{"formula": "strontium gallium oxide (SrGa4O7)", "sg": "C2/c", "case": "neutral strontium monovacancy (VSr), Sr-rich chemical potentials", "xc": "r2SCAN", "unrelaxed formation energy E_f [eV]": 12.06}
{"formula": "B2 Ca1 O6 Sr2", "sg": "R-3m", "case": "oxygen monovacancy (VO)", "xc": "DD-RSH-CAM", "remark": "further charges may be stable; The perfect crystal gains by a distortion that a defect or a carrier set off in another calculation, so it is probably unstable at 0 K, and these numbers are for the undistorted form", "ε(2+/+) − Ev [eV]": 4.24, "Ec − ε(2+/+) [eV]": 2.99, "ε(+/0) − Ev [eV]": 4.53, "Ec − ε(+/0) [eV]": 2.70}
{"formula": "IGZO", "sg": "P2/m", "case": "vacancy-magnesium pair (VIn–MgZn), ordered mixed crystal", "xc": "HSE06", "remark": "the host may rearrange around Mg_Zn–v_In(0); Mg_Zn–v_In can rearrange into a lower defect", "μ_spin(q = 0) [μ_B]": 1}
{"formula": "ScAg3Au", "sg": "I4/m", "case": "randomly mixed alloy", "xc": "r2SCAN", "ΔH_mix [meV per atom]": -32.4, "ΔH_mix/[x(1 − x)] [eV per shared site]": -0.216, "ρ_calc [g/cm3]": 10.6, "volume in excess of the Vegard's law prediction [%]": -0.1}
{"formula": "Cd0.25Mg0.75SiAs2", "sg": "I-42d", "case": "randomly mixed alloy", "xc": "HSE06", "computed energy gap [eV]": 1.8}
{"formula": "intermetallic CaAgBi", "sg": "P6_3mc", "case": "calcium monovacancy (VCa)", "xc": "r2SCAN+rVV10 with HSE06 band edges", "ε(0/−) − Ev [eV]": 0.00, "Ec − ε(0/−) [eV]": 0.12, "ε(−/2−) − Ev [eV]": 0.02, "Ec − ε(−/2−) [eV]": 0.11}
{"formula": "antifluorite sodium sulfide", "case": "nickel-for-sodium substitution (NiNa)", "xc": "DD-RSH-CAM", "ε(+/0) − Ev [eV]": 4.14, "Ec − ε(+/0) [eV]": 0.81}
{"formula": "barium niobium oxide (BaNb2O4)", "sg": "Pbcm", "case": "niobium monovacancy (VNb), 4d site at (0.15, 0.75, 0.25), at the chemical potential limit giving the lowest defect formation energy", "xc": "r2SCAN with HSE06 band edges", "formation energy at the VBM for charge state -3 [eV]": 5.97}
{"formula": "cesium rubidium cadmium hydride (CsRb2CdH5)", "sg": "I4/mcm", "case": "barium-for-cesium substitution (BaCs), assuming phase equilibrium with the bulk decomposition products", "xc": "r2SCAN with HSE06 band edges", "defect formation energy with EF halfway between the VBM and CBM [eV]": 0.30}
{"formula": "Zn4TeSe3", "sg": "P-43m", "case": "(110) surface, ending in Zn2Se2 over Zn2TeSe, from the bulk band edges", "xc": "r2SCAN+rVV10", "EA [eV]": 4.1}
{"formula": "kesterite Cu2BeSnSe4", "case": "aluminum-for-tin substitution (AlSn)", "xc": "r2SCAN with HSE06 band edges", "ε(0/−) − Ev [eV]": 0.06, "Ec − ε(0/−) [eV]": 1.14}
{"formula": "(010) indium telluride chloride surface", "sg": "P2_1/c", "case": "terminated by Cl over In, from the bulk band edges", "xc": "r2SCAN+rVV10", "ionization energy [eV]": 7.0}
{"formula": "chalcopyrite CuBSe2", "case": "silicon-for-boron substitution (SiB)", "xc": "r2SCAN with HSE06 band edges", "ε(+/−) − Ev [eV]": 1.60, "Ec − ε(+/−) [eV]": 0.79}
{"formula": "tungsten", "case": "isolated Si solute atom", "xc": "r2SCAN", "remark": "it replaces W", "solution enthalpy referenced to the pure solute element [eV]": 0.47, "enthalpy of dissolution per solute atom at saturation [eV]": 0.95, "volume change [Å³ per solute atom]": -3.4, "maximum binding energy between the solute and a neighbouring vacancy [eV]": 0.37}
{"formula": "alpha-Al2O3", "sg": "R-3c", "case": "Ge on Al's site next to Mg on Al's site", "xc": "HSE06", "remark": "some electrons of Ge_Al–Mg_Al(-3) may be the host's own", "ε(2−/3−) − Ev [eV]": 8.07, "Ec − ε(2−/3−) [eV]": 0.03}
{"formula": "rutile germanium dioxide", "sg": "P4_2/mnm", "case": "hydrogen-nitrogen pair (H_i–N_O)", "xc": "PBE0", "remark": "N_O–H_i(+6) can rearrange into a lower defect; N_O–H_i(+6) may not be converged; N_O–H_i(+4) may not be converged; the host may rearrange around N_O–H_i(+6)", "ε(6+/4+) − Ev [eV]": 0.49}